Simulation summary

| compound | symmetry | system | functional | result |
|---|---|---|---|---|
| VGa3 | I4/mmm | Hg replacing Ga (Hg_Ga) (site 2 of 2), substituted fraction x = 1/27 | DFT-PBEsol | N(E) within ~0.4 eV of E_F 0.346 states/eV per atom |
| MoGe2O6 | C2/c | - | DFT-PBEsol | N(E) within ~0.4 eV of E_F 0.299 states/eV per atom; spin polarization near the Fermi level 92.56 %; maximum site-projected spin moment 1.135 Bohr magnetons |
| TiMoC | R3m | Cr replacing Mo (CrMo) (site 2 of 2), substituted fraction x = 1/8 | DFT (LDA) | N(E) within ~0.4 eV of E_F 0.778 states/eV per atom |
| Zr2Pd4ZnAl | P-3m1 | Fe replacing Pd (FePd) (next to 4 Pd, 3 Zn and 4 Zr), substituted fraction x = 1/16 | AM05 | N(E) within ~0.4 eV of E_F 0.595 states/eV per atom |
| Ti2W4CN5 | P3m1 | neutral Ti vacancy (VTi) (next to 6 N), 48-atom host supercell | r2SCAN+SOC | N(E) within ~0.4 eV of E_F 0.415 states/eV per atom |
| Sc2CrC2 | C2/m | Ti substituting for Sc (4-fold site), 1 in 12 | DFT-HSE06 | N(E) within ~0.4 eV of E_F 0.399 states/eV per atom |
| YSc3Cu4 | P4/mmm | Ti substituting for Sc (site 1 of 3), 1 in 12 | r2SCAN+SOC | N(E) within ~0.4 eV of E_F 0.731 states/eV per atom |
| NbPdSi | Pnma | Pt replacing Pd (PtPd), substituted fraction x = 1/8 | DFT-HSE06 | N(E) within ~0.4 eV of E_F 0.407 states/eV per atom |
| Pt3Pd3GeSi2 | P3 | neutral Pt-on-Pd antisite (PtPd), 27-atom host supercell | v2-sregTM | N(E) within ~0.4 eV of E_F 0.217 states/eV per atom |
| CrTi3C2N2 | P4mm | - | r2SCAN+rVV10 | N(E) within ~0.4 eV of E_F 0.225 states/eV per atom; maximum site-projected spin moment 2.296 Bohr magnetons |
| ErCuSi | P63/mmc | neutral Si-on-Cu antisite (SiCu), 24-atom host supercell | DFT-PBEsol | N(E) within ~0.4 eV of E_F 1.689 states/eV per atom; spin polarization near the Fermi level -76.28 %; maximum site-projected spin moment 2.598 Bohr magnetons |
| TiRh2Pd | P4/mmm | neutral Ti-on-Pd antisite, 32-atom cell | DFT-PBEsol | N(E) within ~0.4 eV of E_F 0.770 states/eV per atom |